| Crystal | Case | Method | Remark | E<sub>IS</sub> relative to neutral DB + H<sub>2</sub>S(g) [eV] |
|---|---|---|---|---|
| near-interface dangling-bond defect on a Si atom bonded to three C atoms, in SiO<sub>2</sub> on the polar (0001)/(000-1) surfaces of 4H-SiC | 0.8 Å into the 4H-SiC from interface 1, the Si face, (0001), of 4H-SiC against SiO2, total charge 0, reaction: Si• + H2S → Si-SH + H | RPBE | one path at one site in one model; not checked against measurements | 1.56 |